| Crystal | Space group | Method | Remark | Energy relative to the composition-weighted average of Sc3InAlN5 and Y3InAlN5 in their Imm2 forms [meV atom⁻¹] |
|---|---|---|---|---|
| YSc2InAlN5 | Imm2 | GGA-PBEsol | doubtful: the cell and its end members may not have kept one structure | 4.2 |